[DFT (r2SCAN)] VNiSi (F-43m, #216) (remark: without LO-TO splitting): highest optical phonon frequency at Γ = 331 cm-1